First-principles data

[DFT (r2SCAN)] ordered Ba1.5Sr0.5Pt4GeSb3 (space group Fmm2): mean atomic volume = 23.2 Å³/atom